DFT results

Formula & Symmetry & System & Functional & Remark & Result \\
\hline
AlB$_2$ (aluminium diboride) & P6/mmm, hexagonal & (10$\bar{1}$1) surface plane, 6.1 Å film & SevenNet-l3i5 (machine-learned potential) & - & surface energy σ 1.53 J/m^2 \\
Ca1 Ga4 V2 & I4/mmm, tetragonal & neutral vanadium antisite on the Ca site, 28-atom cell & PBEsol & - & electronic DOS in a window of about ±0.4 eV centered on the Fermi energy 0.645 states/eV per atom; net spin magnetic moment per cell 0.021 Bohr magnetons; largest on-site spin moment 1.492 Bohr magnetons \\
Ta3VW4 & P4/mmm & - & PET-OMAD-S (machine-learned potential) & - & elastic stiffness coefficient c$_{44}$ 55.32 GPa; Poisson's ratio ν$_H$ in the Hill approximation 0.379; longitudinal wave speed c$_L$ in a polycrystal 4.283 km/s; polycrystalline shear wave velocity 1.892 km/s; Debye temperature Θ$_D$ from the average sound velocity 252.5 K \\
Bi1 O4 Y1(010) surface & C2/c, monoclinic & 11.0 Å film & r2SCAN & - & EA 5.92 eV \\
Ag1 Au5 Ge2 & Amm2, orthorhombic & - & r2SCAN-L & - & electronic DOS in a window of about ±0.4 eV centered on the Fermi energy 0.314 states/eV per atom \\
In2 La3 Mg3 Pd1 & - & slab cut parallel to the (10$\bar{1}$0) plane, about 13 Å thick (on the ordered crystal's own axes), with Ga for the outermost In & PBEsol & - & electronic DOS in a window of about ±0.2 eV centered on the Fermi energy 1.062 states/eV per atom \\
Ga$_2$S$_3$ (gallium sesquisulfide) & Cmc2$_1$, orthorhombic & 2D form, 1 layer & rVV10 & - & ionization energy 6.70 eV \\
Co3 Ga2 Ir1 Mn2 & P$\bar{4}$m2, tetragonal & neutral Co antisite on the Mn site, 32-atom cell & PBEsol & - & electronic DOS in a window of about ±0.4 eV centered on the Fermi energy 0.687 states/eV per atom; spin polarization ratio near the Fermi energy 33.67 %; net spin magnetic moment per cell 32.74 Bohr magnetons; largest on-site spin moment 2.828 Bohr magnetons \\
Co1 Fe3 Mn1 Ni1(110) surface & P4mm, tetragonal & 6.9 Å film & HSE06 & doubtful & electron work function 4.47 eV \\
Hg3 Te5 Zn2 & Imm2, orthorhombic & - & HSE06 & - & E$_{form}$ -0.41 eV atom⁻¹ \\
Ag2GeSTe2 & Cmc21 & - & r2SCAN & - & volume per atom 28.0 Å³ per atom \\
LiMnO4 & Cmcm & - & r2SCAN+rVV10 & - & theoretical maximum bandgap in the neighbourhood of the Fermi energy 1.633 eV; theoretical energy gap between occupied and unoccupied states 1.633 eV \\
Ag2 Mg3 Rh1 & - & slab cut parallel to the (101) plane, about 9 Å thick (on the ordered crystal's own axes), with Cd for the outermost Ag & r2SCAN & doubtful & electronic DOS in a window of about ±0.2 eV centered on the Fermi energy 0.412 states/eV per atom \\
Na2TiGeO5 & P4/nmm & Sb substituting for Ge, 1 in 4 & r2SCAN & - & net spin magnetic moment per cell 1 Bohr magnetons; largest on-site spin moment 0.127 Bohr magnetons \\
Mg6Ga5N & R-3c & neutral Ga vacancy (10-fold site), 24-atom cell & GAM & - & electronic DOS in a window of about ±0.4 eV centered on the Fermi energy 0.267 states/eV per atom \\
Al1 Ir2 Sb1 Ta2(110) surface & I$\bar{4}$2d, tetragonal & 6.4 Å film & PBEsol & - & surface energy σ 2.37 J/m^2 \\
BaBe2ZnB2O6F2 & P-3 & neutral F vacancy, 42-atom cell, from the pure elements & HSE06 & doubtful: it includes the strain energy of another functional's geometry & defect formation energy 6.71 eV \\
AmOCl & P4/nmm & neutral O vacancy, 24-atom cell & r2SCAN & doubtful & electronic DOS in a window of about ±0.4 eV centered on the Fermi energy 0.864 states/eV per atom; spin polarization ratio near the Fermi energy 100 % \\
FeCo3 & P-3m1 & (10-10) surface, 8.5 Å film & HSE06 & - & electronic DOS in a window of about ±0.2 eV centered on the Fermi energy 0.313 states/eV per atom; spin polarization ratio near the Fermi energy -25.32 %; largest on-site spin moment 3.244 Bohr magnetons \\
Fe3 Mn5 Nb8 & Pm$\bar{3}$m, cubic & - & mBEEF & doubtful: it includes the strain energy of another functional's geometry & enthalpy of mixing ΔH$_{mix}$ from the Pm$\bar{3}$m end members NbMn and NbFe 14.91 meV/atom \\
InSiO3 & P-31m & (11-20) surface, 9.5 Å film & r2SCAN+D4 & - & ionization energy 7.43 eV \\
Hf2TiInC & P4/mmm & neutral C vacancy, 30-atom cell & r2SCAN & - & mean outward NN displacement Δr around the defect -0.043 Å; maximum displacement of a host atom from its unrelaxed position 0.079 Å \\
PtAu3 & Pmmm & (110) surface, 9.3 Å film & r2SCAN+SOC & - & electron work function 5.40 eV \\
Ga1 Nb1 & I4$_1$/amd, tetragonal & - & PBEsol & - & bulk modulus K 171 GPa \\
F3 In1 Tl1(110) surface & C2/m, monoclinic & 12.5 Å film & HSEsol & - & ionization energy 6.46 eV \\
As9 Cs2 Mg12 Rb1 & Cmmm, orthorhombic & - & SevenNet-0 (machine-learned potential) & - & E$_{form}$ -0.65 eV atom⁻¹ \\
Cu4 Sc3 Si4 & C2/m, monoclinic & neutral Si vacancy (3-fold site), 33-atom cell & HSE06 & - & electronic DOS in a window of about ±0.4 eV centered on the Fermi energy 0.258 states/eV per atom \\
hexagonal Sb2Te & P-3m1 & Se substituting for Te (3-fold site), 16.7% Se & r2SCAN+D3(BJ) & doubtful & electronic DOS in a window of about ±0.4 eV centered on the Fermi energy 0.158 states/eV per atom \\
Al2 Pt5 Y1(100) surface & I4/mmm, tetragonal & 8.1 Å film & HSE06 & - & theoretical electronic band gap 0.00 eV \\
Ba2LaRuO6 & R-3 & neutral Co interstitial, 30-atom cell, from the pure elements & HSE06 & not the ground state; doubtful: it includes the strain energy of another functional's geometry & defect formation energy 1.63 eV \\
Au1 I4 Na1 O12 & P1, triclinic & Si replacing I (site 2 of 4), 1 in 8 & PBEsol & - & net spin magnetic moment per cell 1 Bohr magnetons; largest on-site spin moment 0.179 Bohr magnetons \\
Rb2LiCdF6 & Fm-3m & neutral Li-on-Cd antisite, 40-atom cell, from the pure elements & r2SCAN & doubtful & defect formation energy 2.43 eV \\